DFT results

| compound | symmetry | system | theory | density of states within about 0.2 eV of the Fermi level [states/eV per atom] |
|---|---|---|---|---|
| Hf-Ni-Au-Al compound HfNiAuAl | P3̄m1, trigonal | (101̄0) surface, 7.3 Å film | r2SCAN+rVV10 | 0.625 |